trigonal Ge2Si (space group No. 156), neutral Ge vacancy (next to 1 Ge and 3 Si), 24-atom cell, Ge-rich | DFT-PBE (remark: doubtful) | energy of formation 2.24 eV
rhombohedral ScAlN2 (space group No. 160), C-on-N substitution (next to 3 Al and 1 Sc), 1 in 14 | DFT (LDA) | unit-cell edge length a 3.249 angstrom | unit cell dimension c 15.96 angstrom | doped-site bond distance d_avg, averaged over the 4 nearest neighbours 2.067 angstrom | ΔV_atom/V_atom 0.986 %
TiWCS (space group P-6m2) | vdW-DF2 | near-Fermi-level density of states (DOS, window half-width ≈ 0.4 eV) 0.448 states/eV per atom
monoclinic ZrSn2S6 (space group No. 12), 2D slab, 2 layers | DFT (LDA) | directionally averaged hole effective mass (harmonic mean) 1.045 m0
CoSi2, (111) film, about 12 Å thick, with W for the outermost Si | DFT-PBE (remark: doubtful) | maximum local spin moment 0.251 Bohr magnetons
gamma-CuBr (space group F-43m) | PBE+D3 (remark: doubtful: it includes the strain energy of another functional's geometry) | formation energy from the elements -0.32 eV per atom; vs expt.: formation enthalpy = -104.6 kJ/mol, or -0.5421 eV/atom (298 K)
IrMoO5 (space group Amm2) | SevenNet-0 (machine-learned potential) (remark: without LO-TO splitting) | highest Γ-point phonon frequency 749 1/cm
hexagonal NaGeN (space group No. 186), (11-20) surface, 6.2 Å film | DFT-PBE | electron affinity (EA) 2.33 eV
diamond cubic Si (space group Fd-3m), (001) surface, 4.1 Å film, hydrogen-capped | DFT-PBE | slab thickness between the outermost non-H nuclei 2.682 angstrom | smallest separation between two non-hydrogen atoms 2.355 angstrom
trigonal Cd2SeTe (space group No. 156) | DFT-PBE | volume per atom 33.1 Å3/atom
monoclinic MoSSe (space group No. 8), 2D slab, 2 layers | r²SCAN+D3(BJ) | theoretical lowest direct bandgap 1.406 eV
orthorhombic La2Pd4AsP3 (space group No. 38) | DFT (r2SCAN) | near-Fermi-level density of states (DOS, window half-width ≈ 0.4 eV) 0.295 states/eV per atom | mixing energy relative to LaPd2As2 and LaPd2P2 in the I4/mmm structure 1.441 meV/atom